Formula	Space group	System	Theory	Work function Φ [eV]
tetragonal SrYGa4	I-4m2, tetragonal	(100) facet, thickness t = 6.3 Å	HSE	3.65